DFT results

Formula, Space group, System, Method, Remark, Result, expt.
Mo2S3Se, "P-3m1, No. 164", "neutral vacant molybdenum site (next to 3 S and 3 Se), 36-atom cell, chemical potentials of the pure elements", PET-OMat-S+D3(BJ) (machine-learned potential), -, ΔEf 5.31 eV, -
ZrHfO4, "Pmmn, No. 59", "(010) face, d_slab = 5.3 Å", LDA, -, ionization potential 4.89 eV, -
zinc-blende FeN, -, "(110) face, d_slab = 5.9 Å", LDA, doubtful, E_surf 1.94 J m-2, -
rock-salt SnTe, Fm-3m, "(001) surface, 9.4 Å film", HSE06, -, calculated band gap Eg 0.58 eV, "bulk SnTe (NaCl type, Fm-3m): band gap 0.18 eV (300 K)"
Sn2SeS3, P-3m1, "sheet, 2 layers", PBE+D3(BJ), -, ionization potential 6.42 eV, -
ZrC, -, "slab cut parallel to the (110) plane, about 8 Å thick, with niobium in place of the outermost zirconium", PBE, -, calculated band gap Eg 0.00 eV, -
K3Na2Cl5, Immm, -, PBEsol, -, cell volume per atom 27.0 Å^3/atom, -
FeAlF5, "Immm, No. 71", -, vdW-DF-C09, -, net spin moment 0.57 Bohr magnetons per atom, -
Zn3CdS3Se, Cm, -, GLLB-SC, -, calculated band gap Eg 2.88 eV, -
AlGaN2, "P-4m2, No. 115", "(100) face, d_slab = 14.1 Å", PBE0, -, ionization potential 6.77 eV, -
zinc-blende GaAs, F-43m, "(110) surface, 8.0 Å film", LAK, -, ionization potential 5.27 eV, "ionisation energy 5.47 eV (single crystal, (110) face, cleaved surface, photoelectric yield spectra)"
NbW2Si6, "Fmmm, No. 69", "(001) face, d_slab = 20.5 Å", PBEsol, -, E_surf 2.54 J m-2, -
TiSnS4, -, "slab cut parallel to the (110) plane, ≈8-Å-thick layer with the outermost S substituted by Se, indices in the ordered crystal's lattice basis", HSE06, -, EA 5.20 eV, -
Mo3CoB3, "Cmcm, No. 63", -, r²SCAN, -, ΔHf -0.49 eV/atom, -
LaNbO4, "I41/a, No. 88", "(001) face, d_slab = 11.7 Å", PBE, -, E_surf 0.62 J m-2, -
Cd4HgTe5, "I-4, No. 82", -, r²SCAN+D4, doubtful: it includes the strain energy of another functional's geometry, ΔHf -0.47 eV/atom, -
W2MoSi6, "Fmmm, No. 69", "neutral vacant silicon site (next to 1 Mo, 5 Si and 4 W), supercell size: 27 atoms", PBEsol, -, density of states within about 0.4 eV of the Fermi energy 0.360 states/eV per atom, -
Ga3SbS4, I4/mmm, "Mn substituting for Sb, 1 in 4", PBEsol, doubtful, substitution energy E_sub -0.81 eV, -
rock-salt ZrN, -, "(110) face, d_slab = 9.6 Å", PBE, -, WF 2.80 eV, ZrN (Fm-3m): work function 3.9 eV
GaAl, R-3m, "(10-10) surface, 10.1 Å film", PET-MAD-S 1.6 (machine-learned potential), -, E_surf 0.71 J m-2, -
Ga5AlN6, "Cm, No. 8", "neutral vacant gallium site (site 2 of 5), supercell size: 36 atoms", PBE+D3(BJ), -, net magnetic moment of the simulation cell (spin only) 3 μB; maximum site-projected spin moment 0.550 μB, -
Ag3SbSe3, "R3c, No. 161", -, PBE, -, hole eff. mass (directional harmonic avg.) 0.414 m_e, -
Ba2CaWS6, "I4/m, No. 87", "yttrium replacing barium, on 1 of 6 sublattice sites", PBEsol, "doubtful: the moment doesn't fit the electron count, so bands are partly filled on this k-mesh", calculated widest band gap in the vicinity of the Fermi level 0.344 eV; calculated E_LUMO − E_HOMO 0.000 eV, -
Mg2Sn3O8, P63mc, "neutral O vacancy (next to 3 Sn), 26-atom cell, from the pure elements", PBE+D3, doubtful: it includes the strain energy of another functional's geometry, ΔEf 3.65 eV, -
W3Mo, "P21/m, No. 11", -, PET-OMAD-S (machine-learned potential), -, cell volume per atom 15.6 Å^3/atom, -
NbSF2, P4/mmm, -, PBE, -, a 4.091 Å; c-axis lattice parameter 4.713 Å, -
FeB-type YNi, Pnma, "(010) surface, 8.2 Å film", PBE, -, mean NN distance 2.582 Å; slab thickness d between the centres of the outermost atoms 6.058 Å; shortest interatomic distance 2.388 Å, -
Fe2Co3Ni3, "P-4m2, No. 115", -, PBEsol, -, density of states within about 0.4 eV of the Fermi energy 0.895 states/eV per atom; spin polarization near the Fermi level -42.13 %; maximum site-projected spin moment 2.672 μB, -
MnNiP, "P-62m, No. 189", -, LDA, -, density of states within about 0.4 eV of the Fermi energy 0.663 states/eV per atom; spin polarization near the Fermi level -40.01 %; maximum site-projected spin moment 2.671 μB, -
zinc-blende ZnS, -, -, HSE06@PBE, -, calculated widest band gap in the vicinity of the Fermi level 3.163 eV; calculated E_LUMO − E_HOMO 3.163 eV, "band gap 3.68 eV (zinc blende, direct, bulk)"
ScGaZnO4, "R3m, No. 160", "(11-20) face, d_slab = 6.5 Å", LDA, -, ionization potential 6.38 eV, -
YSi2TaO8, "I-4, No. 82", -, PBEsol, -, ΔHf -3.04 eV/atom, -